First-principles data

| Crystal | Symmetry | System | Theory | Remark | Result |
|---|---|---|---|---|---|
| a-InGaZnO (In:Ga:Zn = 3:2:1) | - | In atom (bonded to 6 O; 3.78 Å from the defect) at interstitial H (charge -1; as H on metal; nearest metals In at 1.8 Å, In at 2.2 Å, Ga at 3.0 Å, Zn at 3.6 Å and In at 3.7 Å) | HSE06 on r2SCAN geometries | such values missed their lab check, which had only other elements; a learned potential made the glass; usually not the lowest form at this charge; includes a lasting rearrangement of the glass | ¹¹⁵In quadrupolar coupling constant C_Q -344 MHz |
| 2H-AlN | - | sulfur incorporated on the nitrogen sublattice adjacent to a vacancy on the aluminum sublattice, charge +1, spin 3/2, about Cs symmetry, nucleus: Al with 4 N at 1.88 to 1.89 Å, 1.88 Å from the atom with the most spin, mean of 2 alike, the higher in isotropic coupling's size of 2 such | PBEsol on HSE06 geometries | the ground state is unsure | ²⁷Al quadrupolar coupling constant -2.74 MHz; N↑ − N↓ in the atom's Voronoi cell 0.001 electrons |
| elementary step SiH3CH3* → CH3* + SiH3* on CoSi(100) (Co/Si termination) precovered with 8.5 Cl per nm² | - | 1.17 nm² cell | harmonic transition-state theory on RPBE//rev-vdW-DF2 | the surface itself rearranges; the saddle has no imaginary mode on a rigid slab; the layer rearranges into a higher form than its reference, and a lower one may exist; the reactant is unbound in this method, so this means little | log10 k_fwd (s⁻¹) at 200 °C -32.8; log10 k_fwd (s⁻¹) at 300 °C -25.5; log10 k_fwd (s⁻¹) at 400 °C -20.4 |
| (100)-oriented Si0.5Ge0.5 with a bare surface (tilted dimers, p(2×2) superstructure) | - | C atom (bonded to H and 2 C) of intact adsorbed acetylacetone (enol), coverage 0.82 per nm² | PBEsol ΔSCF on r2SCAN+rVV10 geometries | one random arrangement of the alloy | C 1s core ionization energy (relative to the vacuum level of the surface with no adsorbate, calibrated using one experimental peak) 289.00 eV |
| a-Si3N4 surface model with 4.3 NH2 sites and 4.3 NH sites per nm² | - | etch step (*N)Si(OH)3 + H2O(g) → *NH + Si(OH)4(g) (H2O breaking the last Si-N back bond, with a neighbouring group of the surface as the proton's relay; once the site has reacted with 2 H2O), at the Si that starts bonded to O at 1.63, O at 1.64, O at 1.64 and N at 1.71 Å, whose 1.71 Å bond breaks, 1.16 nm² cell | transition-state theory on HSE06-D3(BJ)//r2SCAN+rVV10 | r2SCAN+rVV10 missed its lab check on barriers; a lower path may exist; its edge-sharing tetrahedra may be unusually reactive; one patch of a glass that a learned potential made; one site of one small amorphous model; the surface is metastable, as it has a lower form | common logarithm of the rate in s⁻¹ per empty site for crossing the barrier from the gas at 1 Torr and 25 °C -52.1; common logarithm of the rate in s⁻¹ per empty site for crossing the barrier from the gas at 1 Torr and 250 °C -28.9; common logarithm of the rate in s⁻¹ per empty site for crossing the barrier from the gas at 1 Torr and 600 °C -16.3; log10 k (k in s⁻¹, reaction from the adsorbed state, 25 °C) -50.5; log10 k (k in s⁻¹, reaction from the adsorbed state, 250 °C) -23.4; log10 k (k in s⁻¹, reaction from the adsorbed state, 600 °C) -8.9 |
| rhombohedral perovskite LaAlO3 | - | calcium incorporated on the lanthanum sublattice adjacent to magnesium incorporated on the aluminum sublattice, charge 0, atom: Ca with 10 O at 2.32 to 2.93 Å, part of the defect | PBEsol ΔSCF on r2SCAN geometries | such values missed their lab check, which had only other elements | Ca 2p XPS chemical shift vs. Ca on the La site (q = -1) -0.25 eV |
| amorphous In-Zn-O with In:Zn = 1:3 | - | Zn atom (bonded to 4 O; 3.24 Å from the defect) at an O vacancy with one H 2.4 Å away (charge -1; as H on metal; the missing O was bonded to 1 In and 3 Zn; the metals nearest to the vacant site are In at 1.7 Å, Zn at 1.8 Å, Zn at 2.0 Å, Zn at 2.3 Å and In at 3.3 Å) | r²SCAN | such values missed their lab check; a learned potential made the glass; it may ionize in a larger cell; metals trap two of the electrons, and in HSE06 such forms are almost never as stable as charge +1; the sign means little, as η is near 1 | ⁶⁷Zn NMR quadrupolar coupling parameter C_Q 12.1 MHz; electric field gradient asymmetry parameter 0.92 |
| dissociation of adsorbed SiH4 into adsorbed SiH3 and adsorbed H on Ni-terminated δ-Ni2Si(100), axes ordered b < a < c, at a CO precoverage of 5.7 nm⁻² | - | 1.05 nm² cell | harmonic transition-state theory on optB88-vdW//rev-vdW-DF2 | the same calculation in rev-vdW-DF2 missed its lab check on clean surfaces' barriers; the layer rearranges into a higher form than its reference, and a lower one may exist; no saddle was found on the path | log10 of the reverse rate coefficient in s⁻¹ per surface site at 300 °C, for unit coverages of the reacting species 13.1; log10(reaction probability per collision from the gas) at 300 °C, site blocking by the layer ignored 0.0 |
| one Cs adatom on free-standing monolayer 1H-MoS2 carrying a columnar O double substitution of S | - | at the transition state for passing through | r2SCAN+rVV10 | - | out-of-plane distance from the centre plane of the sheet 0.00 Å; atoms-in-molecules (AIM) charge on Cs 0.70 e; atomic moment of cesium by Hirshfeld analysis 0.07 μ_B; total spin magnetic moment 1 μ_B; minimum Cs–O separation 2.40 Å; minimum Cs–Mo separation 2.45 Å |
| t-Hf0.5Zr0.5O2 (101) slab in vacuum (P42/nmc, 6 cation layers) | - | indexed on a 3.6 × 3.6 × 5.2 Å cell, Hf and Zr in alternate planes, bare, doped with 1 Zn for Hf and 1 O vacancy per 45 Å² cell, dopants in the middle layers | r2SCAN+rVV10 | not checked against measurements; the doped film is only metastable; the k-mesh can miss a band edge | ionization potential (IP) at the face with the higher vacuum level 7.15 eV; IP (surface with the lower vacuum level) 6.91 eV; χ (face with higher E_vac) 2.80 eV; electron affinity of the surface with the lower vacuum level 2.55 eV; theoretical bandgap energy (counting any surface states) 4.36 eV |
| one Au adatom at the triangular-microfaceted B step of the Pd(111) surface | - | - | transition-state theory on r2SCAN+rVV10 with PBEsol's prefactor | this method missed its lab check on barriers; the slab's magnetism may be an artefact | ledge-diffusion hop rate per path along the step bottom at 25 °C 5400 s⁻¹; ledge-diffusion hop rate per path along the step bottom at 100 °C 270000 s⁻¹; ledge-diffusion hop rate per path along the step bottom at 250 °C 2.4e+07 s⁻¹; ledge-diffusion hop rate per path along the step bottom at 400 °C 2.8e+08 s⁻¹ |
| bare Ru(0001) | - | Cl atom (in Cl3Si; bonded to Si) of the adsorbed product of the step SiCl4 → SiCl3* + Cl*, coverage 0.99 per nm² | r2SCAN on r2SCAN+rVV10 geometries | the product may have lower forms | Cl Bader charge (ground state) -0.74 e; net Bader charge of the core-ionized chlorine atom, core-hole charge included -0.05 e; screening electrons gained by the adsorbate with the core hole (Bader count, which overstates charge transfer) 0.72 |
| amorphous Ga2O3 | - | Ga atom (bonded to 5 O at 1.88 to 2.01 Å), defect-free, quenched sample 6 | LAK on r2SCAN geometries | such values missed their lab check; a learned potential made the glass | ⁷¹Ga C_Q 4.5 MHz |
| tetragonal SrTiO3 | I4/mcm | Co on Ti's site, net spin 4 μB at charge -1 and 3 μB at charge -2 | r²SCAN | the spin is unsure; a lower electronic state was found; a real capture probably passes through an excited state; depends on the cell's size; may include a distortion of the host itself; from an extrapolated curve; such barriers missed their lab check, and real ones can be far lower | classical h⁺ capture barrier (CCD curve crossing, q_initial = -2) 0.20 eV |
| amorphous In-Ga-O with In:Ga = 1:1 | - | Ga atom (neighbours O at 1.89, 1.93, 1.97, 2.01 and 2.04 Å; nearest metal In at 3.01 Å), defect-free, quenched sample 7 | LAK ΔSCF on r2SCAN geometries | not checked against measurements; a learned potential made the glass | core-electron binding energy shift ΔCEBE of Ga 2p from the Ga mean in the defect-free film -0.02 eV |
| 2H-MoS2 | P63/mmc | Re on Mo's site next to Se on S's site, 2H polytype, at the measured lattice, charge -1 | r²SCAN | such values missed their lab check, which had only other elements | S 2p BE shift vs. defect-free bulk in the initial-state approximation (single atom 3.3 Å from the defect centre, higher-valued of 2 environments at this distance) -0.28 eV; Mo 3d XPS binding energy shift from the pristine host (initial-state approximation, one atom 3.3 Å away from the defect center) -0.28 eV; S 2p XPS binding energy shift from the pristine host (initial-state approximation, one atom 3.4 Å away from the defect center) -0.22 eV; Mo 3d XPS binding energy shift from the pristine host (initial-state approximation, one atom 3.5 Å away from the defect center) -0.60 eV; S 2p XPS binding energy shift from the pristine host (initial-state approximation, one atom 3.6 Å away from the defect center) -0.33 eV; Mo 3d XPS binding energy shift from the pristine host (initial-state approximation, one atom 3.9 Å away from the defect center) -0.32 eV |
| Si2Cl6 adsorbed on bare monoclinic HfO2(001) | - | coverage 0.95 per nm², intact | RPBE-D3//r2SCAN+rVV10 | not checked against measurements; the surface is metastable, as it has a lower form; at best metastable, as a reacted form is lower in r2SCAN+rVV10 | energy of adsorption, negative when adsorption is favorable -1.74 eV |
| a single Mn adatom on Al(110) | - | - | r2SCAN+rVV10 | the adatom is metastable, as it's lower once it enters or rearranges the surface | energy change upon incorporation by exchange with a surface atom -0.517 eV |
| a-InGaZnO (In:Ga:Zn = 1:3:2) | - | Zn atom (bonded to 4 O; 3.73 Å from the defect) at an O vacancy with one H 3.9 Å away (charge -1; as H on metal; the missing O was bonded to 2 Ga and 1 Zn; the metals nearest to the vacant site are Zn at 1.2 Å, Ga at 1.8 Å, Ga at 2.2 Å, Zn at 3.1 Å and Zn at 3.6 Å) | LAK on r2SCAN geometries | such values missed their lab check; a learned potential made the glass; metals trap two of the electrons, and in HSE06 such forms are almost never as stable as charge +1; includes a lasting rearrangement of the glass; the sign means little, as η is near 1 | ⁶⁷Zn NMR quadrupolar coupling parameter C_Q -22.7 MHz |
| hydrogen-terminated germanium (100) in the 2×1 reconstruction (one H at each end of every dimer) | - | recoil ejection of H from the surface, kick 25° from the outward normal at a random open azimuth to the H atom, which has 1 H-Ge bond to the surface and is outermost, 1.28 nm² cell at 0 K | r2SCAN molecular dynamics | this method missed its lab check on differences between elements' cohesive energies; from the kinematics of one elastic head-on hit from behind, so not a sputtering threshold | lowest helium-ion bombardment energy capable of producing the threshold recoil 5.03 eV; lowest neon-ion bombardment energy capable of producing the threshold recoil 17.8 eV; lowest argon-ion bombardment energy capable of producing the threshold recoil 33.7 eV; lowest krypton-ion bombardment energy capable of producing the threshold recoil 68.8 eV; lowest xenon-ion bombardment energy capable of producing the threshold recoil 107 eV; threshold incident electron energy Eth for knock-on ejection 1.48 keV |
| GaAs | F-43m | Zn interstitial at the Ga core of the perfect 60° dislocation, Burgers vector 1/2⟨110⟩, line along ⟨110⟩, glide plane (111), core structure: glide set, with a 5/7 ring and a single period, one defect per 16.0 Å of line | dielectric-dependent r2SCAN hybrid on r2SCAN geometries | the same calculation in r2SCAN missed its lab check in Si; the core shifts or is rebuilt, so it depends on the defects' spacing | defect–dislocation interaction energy at EF = Eg/2 above the VBM, attraction counted as positive, charge 0 at the core and +2 in bulk 1.39 eV |
| aqueous-phase hydrolysis of the Si-N linkage by water in the Si(CH3)2(NH2)-NHSiH3 cluster representing SiCN | - | 3 further explicit waters, in pure water, associative path | LC-ωPBE-D3(BJ)/SMD//B3LYP-D4 | this method missed its lab check | Gibbs energy change ΔG for forming the prereaction complex from the separated reactants at 25 °C 15.3 kJ mol⁻¹; free energy ΔG of the reaction intermediate referenced to infinitely separated reactants (adduct, 25 °C) 7.4 kJ mol⁻¹; free energy at 25 °C of the transition state TS2 for Si–N cleavage with 2-fold H transfer relative to the reactants at infinite separation 46.5 kJ mol⁻¹; product-complex free energy at 25 °C, referenced to the free reactants -15.4 kJ mol⁻¹ |
| gas-phase conversion of Ta(CH3)3Cl2 to Ta(CH3S)(CH3)3Cl via protonolysis by CH3SH with release of HCl | - | - | ωB97X-D3(BJ) | - | newly formed Ta–S bond distance in product 1 2.37 Å; Mayer bond order of the new Ta-S bond in the first product 1.20; q_Hirshfeld(Ta) in product 1 0.64 e; r_H–Cl (new bond in product 2) 1.28 Å; second-product Mayer bond order for the newly created H–Cl bond 0.99 |
| bare Rh(111) | - | Cl atom (bonded to 3 Rh of the surface; one of 2 alike) of reacted WOCl4 (split into Cl2OW (on Rh) and 2 × Cl (on Rh)), coverage 1.01 per nm² | r2SCAN ΔSCF on r2SCAN+rVV10 geometries | not checked against measurements; other products may be lower | Cl 2p3/2 binding energy shift relative to Cl bonded to W in gas-phase WOCl4 (work function of the adsorbate-free surface added) -2.31 eV; Cl 2p3/2 BE shift, initial-state part (adsorbate-free surface WF added, reference: Cl bonded to W in gas-phase WOCl4) 0.56 eV; Cl 2p3/2 BE shift due to final-state effects, referenced to Cl bound to W in WOCl4 vapor (WF of the adsorbate-free surface added to the BE) -2.87 eV |
| beryllium-doped o-HfO2 (Pbcn), dopant content 3.12% of cation sites, compensating oxygen-vacancy content 1.56% of oxygen sites | - | clamped to the polar phase's (001) plane at 0% biaxial strain, in its own lowest orientation, one quasi-random Hf31BeO63 cell | r2SCAN+rVV10 | - | mean qB(Be) 1.76 e; mean qB(Hf) 2.74 e; mean qB(O) -1.38 e |
| ordered In0.75Al0.25As | P-43m | calcium incorporated on the aluminum sublattice, an ordered alloy | r2SCAN+rVV10 | - | nearest-neighbour distance dNN of Ca (neighbour: As), charge -1 2.78 Å; off-center displacement of Ca (charge state -1) 0.07 Å |
| Co at the Σ9 (221)[1-10] symmetric tilt grain boundary in fcc Ir | - | substituting for Ir, 4.51 solute atoms per nm² | r²SCAN | - | nearest-neighbour Co–Ir spacing (minimum) 2.61 Å; nearest-neighbor Co-Co distance (shortest) 2.72 Å; Bader charge of the Co solute 0.60 e; normal expansion relative to the clean grain boundary -0.06 Å; magnetic moment of the Co solute 2.05 μ_B |
| amorphous In-Ga-Zn oxide (In:Ga:Zn = 3:1:2) | - | O atom (neighbours Ga at 1.89 Å (which has 5 O), In at 2.14 Å (6 O), In at 2.21 Å (6 O), In at 2.37 Å (5 O)), defect-free, quenched sample 7, 1 eV broadening, energy scale calibrated to ZnO's measured peak | LAK with a full core hole on r2SCAN geometries | not checked against measurements; a learned potential made the glass | O K-edge absorption intensity at the top of peak 1 of 2 (as a cross section) 0.98 Mb; σ_abs at O K-edge peak 2 of 2 0.81 Mb |
| a shorted capacitor of wurtzite Al0.67Sc0.33N (0001) between W(110) electrodes | - | 8 cation planes thick, ordered alloy with zigzag chains of the rarer cation, bcc W strained to fit the film, abrupt single-domain model, with 1/3 N removed for each outermost cation at its top interface, polarized away from the top interface | r2SCAN+rVV10 | not checked against measurements | normal component of the zero-field polarization for the geometry of the film's central layers, measured from the centrosymmetric layered hexagonal structure 109.3 μC cm⁻²; displacement field D in the middle of the film 110.8 μC cm⁻²; out-of-plane strain ε33 at the film's midplane (reference: bulk at the same in-plane lattice) 0.4 %; mean cation–anion relative polar displacement along the plane normal in the bulk 0.50 Å |
| a-InGaZnO (In:Ga:Zn = 1:3:6) | - | Zn atom (bonded to 4 O at 1.92 to 2.06 Å), defect-free, quenched sample 5 | r2SCAN with semicore states | such values missed their lab check; a learned potential made the glass; the sign means little, as η is near 1 | ⁶⁷Zn NMR quadrupolar coupling parameter C_Q 14.8 MHz |
| hydroxylated anatase TiO2(001), with 4.7 terminal OH per nm² | - | C atom (in CHO2; bonded to H and 2 O) of the adsorbed product of the step OH* + HCOOH → O2CH* + H2O, coverage 0.78 per nm² | HSE06 ΔSCF on r2SCAN+rVV10 geometries | the real surface's full reconstruction is left out; the product may have lower forms; less sure, as electrons probably drifted into a level that the hole pulls down | C 1s core ionization energy (relative to the vacuum level of the surface with no adsorbate, calibrated using one experimental peak) 295.08 eV |
| Ca-substituted Pbca ZrO2 (antipolar orthorhombic), Ca/(all cations) = 6.25%, compensating O vacancy site fraction = 3.12% | - | clamped to the polar phase's (001) plane at 0% biaxial strain, in its own lowest orientation, one quasi-random Zr30Ca2O62 cell | GGA-PBEsol | not checked against measurements; the polar phase is strongly distorted | ΔE relative to the polar Pca2_1 film -4.6 meV per formula unit |